First-principles data

Calculations on Ca₄PdCd₃ (Im3̄m) (wavelength: 532, thickness: 10) with GGA-PBEsol yield a yellowness b* of -1, a chroma C* of 3, a share of sunlight that a flat surface absorbs of 32 %, a transmittance of daylight through a film 10 nm thick of 47 %, a width of the hyperbolic range of photon energy of 0.00 eV and a contrast of the reflectance between polarisations at 532 nm of 0 points.